crystal  symmetry  case  theory  remark  energy of formation [eV]
Pd₂Ni₂AgIn₅  P3m1  neutral missing In atom (VIn) (site 4 of 5), 30 atoms per supercell, pure elements as reference  r2SCAN+rVV10  -  2.25
Sr₂RhZn  R3m  neutral missing Zn atom (VZn), 28 atoms per supercell, pure elements as reference  HSE06 hybrid DFT  doubtful: it includes the strain energy of another functional's geometry  1.32
Hf₃Zr₃In  P6₃/m  neutral antisite Hf on the In sublattice (HfIn), 28 atoms per supercell, pure elements as reference  r2SCAN meta-GGA  -  0.61
Ta₄V₂C₃  P3m1  neutral missing vanadium atom (Va_V) (site 1 of 2), 36 atoms per supercell, pure elements as reference  SevenNet-0 (machine-learned potential)  -  3.36
InGa₇P₂As₆  Cmm2  neutral antisite In on the Ga sublattice (InGa) (site 1 of 5), 32 atoms per supercell, pure elements as reference  GGA-PBEsol  -  0.34
Ga₃N₂As  P6₃mc  neutral missing Ga atom (VGa) (next to 4 N), 48 atoms per supercell, pure elements as reference  WC  doubtful: it includes the strain energy of another functional's geometry  1.72
MgCd2HgS4  Pm  neutral Mg vacancy, 32-atom cell, from the pure elements  r2SCAN+SOC  doubtful: it includes the strain energy of another functional's geometry  6.22
Mg₂Zn₅STe₆  R3m  neutral missing Te atom (VTe) (site 2 of 6), 42 atoms per supercell, pure elements as reference  HSE06 hybrid DFT  doubtful: it includes the strain energy of another functional's geometry  3.00
TiPtAl  P6₃/mmc  neutral antisite Al on the Ti sublattice (AlTi), 36 atoms per supercell, pure elements as reference  HSE06 hybrid DFT  doubtful: it includes the strain energy of another functional's geometry  0.37
La₃Bi₂Te  P3̄m1  neutral missing Te atom (VTe), 24 atoms per supercell, pure elements as reference  r2SCAN+SOC  doubtful: it includes the strain energy of another functional's geometry  4.66
silver copper sulfide  Cmcm  neutral missing Ag atom (VAg), 24 atoms per supercell, pure elements as reference  PET-OMAD-S (machine-learned potential)  -  0.05
In₄GaAl₂As₇  Cm  neutral missing As atom (VAs) (site 4 of 7), 42 atoms per supercell, pure elements as reference  r2SCAN meta-GGA  doubtful  3.04